Calculated properties

| Compound | Space group | Theory | Largest component of the Pockels tensor [pm/V] | Maximum n³r [pm/V] | Maximum n³r/ε with ε along the applied field [pm/V] |
|---|---|---|---|---|---|
| MgHgZn2S4 | I-42m | r2SCAN meta-GGA | 4.48 | 58.0 | 5.86 |
| α-Si3N4 | P31c | r2SCAN meta-GGA | 0.14 | 1.09 | 0.14 |
| Mg4HgS5 | R3m | r2SCAN meta-GGA | 5.72 | 55.3 | 6.45 |
| MgZnO2 | I-42d | r2SCAN meta-GGA | 2.06 | 13.0 | 1.87 |